{"formula": "amorphous InGaZnO4 with 6.9×10¹⁴ OH/cm²", "case": "tetrakis(tert-butoxo)hafnium adsorbed, slab cell with a surface area of 2.33 nm²", "xc": "optB88-vdW//r²SCAN+rVV10", "remark": "not checked against measurements; includes a rearrangement of the surface; one patch of a glass that a learned potential made; the adsorbed molecule has a nearly broken bond; the slab has a lower form", "molecular adsorption energy, E(surface + molecule) − E(surface) − E(molecule) [eV]": -2.88}
{"formula": "adsorbate-free (111) surface of CoSi2 whose outermost trilayer is Si-Co-Si", "case": "aniline adsorbed, 1.10 nm² slab cell, gas phase at 10 Pa", "xc": "transition-state theory on optB88-vdW//r²SCAN+rVV10", "remark": "not checked against measurements", "log₁₀ of the equilibrium fractional surface coverage of the undissociated molecule at 250 °C, reactions excluded": -4.3}
{"formula": "amorphous MoO3 with 4.1 OH per nm² (a model of molybdenum's native oxide), carrying the product of MoOCl4 → MoOCl3* + Cl*", "case": "reaction MoOCl3* + H2 → MoHCl3(OH)*, 1.46 nm² slab cell, gas phase at 10 Pa", "xc": "transition-state theory on HSE06-D3(BJ)//r²SCAN+rVV10", "remark": "not checked against measurements; one patch of a glass that a learned potential made; the precursor's own reaction is doubtful; the product can fall back, so it assumes a further step that takes 1 s; with estimated vibrations", "log10 of the site-normalized net reaction rate in s⁻¹ at 150 °C, with competing channels neglected": -25.0, "log10 of the site-normalized net reaction rate in s⁻¹ at 250 °C, with competing channels neglected": -22.0, "log10 of the site-normalized net reaction rate in s⁻¹ at 350 °C, with competing channels neglected": -20.4, "log10 of the site-normalized net reaction rate in s⁻¹ at 450 °C, with competing channels neglected": -19.2}
{"formula": "clean Cu(111) surface", "case": "reaction AlEt3 → C6H14Al* + H* (by C-H scission; AlEt3 = triethylaluminium) at a full inhibitor layer of butanethiol (bound by BuSH → C4H9S* + ½ H2; 6.1 per nm²), slab cell with a surface area of 1.48 nm²", "xc": "r²SCAN+rVV10", "remark": "not checked against measurements; a surface atom is drawn up, over an unknown barrier; from a constrained structure, not a true saddle", "energy of the transition state with respect to the separated reactants [eV]": 2.63, "activation energy from the adsorbed state [eV]": 3.12, "transition-state energy difference between the inhibited and uninhibited surfaces (inhibited − uninhibited, each at its best site) [eV]": 3.11}
{"formula": "amorphous HfO2 with 6.7 F per nm²", "case": "reaction MoCl5 → MoCl4* + Cl* at a full inhibitor layer of butanethiol (bound by BuSH + F* → C4H9S* + HF; 4.2 per nm²), 1.19 nm² cell, gas at 10 Pa", "xc": "transition-state theory on r²SCAN+rVV10", "remark": "not checked against measurements; from a constrained structure, not a true saddle; one patch of a glass that a learned potential made; the slab has a lower form; the top is only an upper limit; the top may be a constrained point on the way into the layer; with estimated vibrations", "log10 of the rate constant from the adsorbed state in s⁻¹ at 400 °C": 8.2}
{"formula": "clean Co(0001) surface", "case": "reaction Ru(EtCp)2 → Ru(EtCp)* + EtCp* (Ru(EtCp)2 = bis(ethylcyclopentadienyl)ruthenium) at a full inhibitor layer of trimethoxy(propyl)silane (bound by Si(nPr)(OMe)3 → SiC6H15O3* + ½ H2; 1.4 per nm²), slab cell with a surface area of 1.47 nm²", "xc": "rev-vdW-DF2//r²SCAN+rVV10", "remark": "not checked against measurements; from a constrained structure, not a true saddle", "energy of the transition state with respect to the separated reactants [eV]": 0.27, "activation energy from the adsorbed state [eV]": 1.05, "transition-state energy difference between the inhibited and uninhibited surfaces (inhibited − uninhibited, each at its best site) [eV]": 0.66}
{"formula": "disordered RuO2 layer on Ru(0001), with 3.8 OH per nm² (a model of ruthenium's native oxide), carrying the product of O-H* + MoOF4 → O-MoOF3* + HF", "case": "reaction MoOF3* + H2 → MoHOF2* + HF, slab cell with a surface area of 1.57 nm²", "xc": "r²SCAN+rVV10", "remark": "one patch of a glass that a learned potential made", "transition-state Bader charge of the reacting Mo atom [e]": 2.74, "transition-state Bader charge of the reacting F atom [e]": -0.72}
{"formula": "amorphous SiO2 with 4.1 OH per nm²", "case": "reaction O-H* + Cu(dmap)2 → O-Cu(dmap)* + Hdmap (Cu(dmap)2 = bis(1-dimethylamino-2-propoxo)copper) at a full inhibitor layer of (dimethylamino)trimethylsilane (bound by SiMe3(NMe2) + H* → SiC3H9* + C2H7N; 2.8 per nm²), 1.45 nm² cell, gas at 10 Pa", "xc": "transition-state theory on optB88-vdW//r²SCAN+rVV10", "remark": "not checked against measurements; one patch of a glass that a learned potential made; the slab has a lower form; with estimated vibrations", "base-10 logarithm of the reverse rate coefficient in s⁻¹ at 250 °C": 8.5, "log10 γ (γ = reaction probability per collision) at 250 °C": -19.0}
{"formula": "amorphous Ta2O5, 4.7 OH per nm², after the RuCpEt(CO)2 reaction O-H* + RuCpEt(CO)2 → O-Ru(C5H5)(CO)2* + C2H6", "case": "reaction Ru(C5H5)(CO)2* + H2 → RuH(CO)2* + CpH, slab cell with a surface area of 1.27 nm²", "xc": "r²SCAN+rVV10", "remark": "one patch of a glass that a learned potential made; the slab has a lower form", "dTS(H–C) of the bond formed in the reaction [Å]": 1.56, "dTS(Ru–H) of the bond formed in the reaction [Å]": 1.60, "interatomic H–H distance at the TS for a bond that breaks [Å]": 1.88, "lower bound on the imaginary frequency of the transition state [cm⁻¹]": 660}
{"formula": "wurtzite CoO(0001) with 5.7 bridging OH per nm² (a model of cobalt's native oxide)", "case": "tetrakis(dimethylamido)hafnium adsorbed on a full inhibitor layer of ethanol (bound by EtOH + OH* → C2H5O* + H2O; 5.7 per nm²), less one molecule per cell,, 1.40 nm² cell, gas at 10 Pa", "xc": "transition-state theory on rev-vdW-DF2//r²SCAN+rVV10", "remark": "not checked against measurements; this method nearly closes the oxide's gap; with estimated vibrations", "log₁₀ of the equilibrium fractional surface coverage of the undissociated molecule at 250 °C, reactions excluded": -10.7}
{"formula": "TiN(111) with θ(O) = 1 at the next N sites and θ(H) = 1/3 on top of the O", "case": "WCl5 adsorbed, slab cell with a surface area of 0.93 nm²", "xc": "transition-state theory on rev-vdW-DF2//r²SCAN+rVV10", "remark": "not checked against measurements; crowded by its periodic images; includes a surface proton's move; the adsorbed molecule is an ion", "Arrhenius desorption activation energy of the intact molecule at 250 °C [eV]": 1.20, "log10 of the rate coefficient for molecular desorption in s⁻¹ at 150 °C": 4.2, "log10 of the rate coefficient for molecular desorption in s⁻¹ at 250 °C": 7.0, "log10 of the rate coefficient for molecular desorption in s⁻¹ at 350 °C": 8.8, "log10 of the rate coefficient for molecular desorption in s⁻¹ at 450 °C": 10.2}
{"formula": "AlN(0001), with NH2 on three in four of the top Al atoms and NH3 on the rest, carrying the product of N-H* + Mo(NMe2)4 → N-Mo(NMe2)3* + HNMe2", "case": "H2 adsorbed, slab cell with a surface area of 1.00 nm²", "xc": "r²SCAN+rVV10", "remark": "not checked against measurements; the polar slab has an unscreened field; the precursor's own reaction is doubtful; the reference surface relaxed to a lower form", "molecular adsorption energy, E(surface + molecule) − E(surface) − E(molecule) [eV]": -0.09}
{"formula": "Si(100)-(2×1), with one H on each dimer atom, carrying the product of Si-H* + Mo(NMe2)4 → Si-Mo(NMe2)3* + HNMe2", "case": "reaction Mo(NMe2)3* + H2 → MoH(NMe2)2* + HNMe2, slab cell with a surface area of 1.18 nm²", "xc": "r²SCAN+rVV10", "remark": "the precursor's own reaction is doubtful", "interatomic distance across the newly formed Mo–H bond in the relaxed product [Å]": 1.86}
{"formula": "clean W(110) surface", "case": "reaction Ru(tmm)(CO)3 → C7H5O3Ru* + H* (by C-H scission; Ru(tmm)(CO)3 = tricarbonyl(trimethylenemethane)ruthenium) at a full inhibitor layer of acetylacetone (enol) (bound by Hacac → C5H7O2* + ½ H2; 2.7 per nm²), slab cell with a surface area of 1.48 nm²", "xc": "rev-vdW-DF2//r²SCAN+rVV10", "remark": "not checked against measurements; an unconfirmed saddle; the top may be a constrained point on the way into the layer", "activation energy from the adsorbed state [eV]": 2.70}
{"formula": "clean Ru(0001) surface", "case": "reaction Ru(tmm)(CO)3 → C7H5O3Ru* + H* (by C-H scission; Ru(tmm)(CO)3 = tricarbonyl(trimethylenemethane)ruthenium) at a full inhibitor layer of (dimethylamino)dimethyl(octyl)silane (bound by SiMe2(nOct)(NMe2) → SiC12H28N* + ½ H2; 1.9 per nm²), slab cell with a surface area of 1.57 nm²", "xc": "optB88-vdW//r²SCAN+rVV10", "remark": "not checked against measurements; an unconfirmed saddle", "energy of the transition state with respect to the separated reactants [eV]": -0.11, "activation energy from the adsorbed state [eV]": 1.07, "transition-state energy difference between the inhibited and uninhibited surfaces (inhibited − uninhibited, each at its best site) [eV]": 2.62}
{"formula": "bare Mo(110)", "case": "MoO2Cl2 adsorbed on a full inhibitor layer of benzoic acid (bound by PhCOOH → C7H5O2* + ½ H2; 2.0 per nm²), less one molecule per cell,, 1.54 nm² cell", "xc": "transition-state theory on r²SCAN+rVV10", "remark": "not checked against measurements; with estimated vibrations", "Arrhenius desorption activation energy of the intact molecule at 400 °C [eV]": 5.56, "log10 of the pre-exponential for desorption of the adsorbed molecule without reaction, in s⁻¹, at 400 °C": 18.2, "log10 of the rate coefficient for molecular desorption in s⁻¹ at 250 °C": -35.4, "log10 of the rate coefficient for molecular desorption in s⁻¹ at 400 °C": -23.4, "log10 of the rate coefficient for molecular desorption in s⁻¹ at 550 °C": -15.9}